Simulation summary

* Ge5SeSnTe5 in Pm, Cu substitutional on Sn, site fraction 1/4: GGA-PBEsol ΔE_sub 0.8 eV
* Ga3Al2As3Sb2 in Cm, (010) surface, 4.1 Å film: HSE06 ionization potential (IP) 5.6 eV